Formula	Symmetry	Case	Method	Result
beta-LiAsSe2	-	As interstitial	HSE	(+3/+1) CTL above the VBM 0.64 eV; (+3/+1) CTL below the CBM 0.64 eV
tetragonal Sn2CdMgAs4	I-4, #82	Co substituting for Sn, crystallographic site 2d, (x, y, z) = (0, 0.5, 0.75)	HSE	(-1/-2) CTL above the VBM 0.56 eV; (-1/-2) CTL below the CBM 0.28 eV
chalcopyrite CuBSe2	I-42d	Si on B's site	HSE	(+1/-1) CTL above the VBM 1.59 eV; (+1/-1) CTL below the CBM 0.80 eV
3R-MoS2	R3m, #160	Cl substituting for S, Wyckoff site 3a, x = 0, y = 0, z = 0.42	HSE	(+1/0) CTL above the VBM 0.87 eV; donor ionization energy (+1/0) 0.41 eV